compound & symmetry & case & theory & result \\
\hline
Co4 Ge4 Sc1 Sn2 & I-42m, No. 121 & (001) surface, d_slab = 4.1 Å & r²SCAN & work function Φ 4.97 eV \\
SrAgO2 & P4/mmm & Cu substituting for Ag, 1 in 8 & GGA-PBEsol & DOS within ~0.4 eV of E_F 0.155 states/eV per atom \\
Mo1 Ru3 Si2 & - & (110) thin film, roughly 8 angstroms thick, using the ordered phase's crystallographic axes, outermost ruthenium atoms replaced by platinum & GGA-PBEsol & nearest-neighbor distance averaged over all atoms 2.456 Å; geometric thickness (center to center of the outermost atoms) 6.558 Å; nearest-neighbour separation between a substitutional atom and the host film 2.399 Å \\
Ag2 Cu3 & P4_2/m, No. 84 & substitutional Cd impurity at the Cu site (Cd_Cu) (next to 6 Ag and 6 Cu), substituted fraction x = 1/18 & SevenNet-0 (machine-learned potential) & ΔE_sub -0.07 eV \\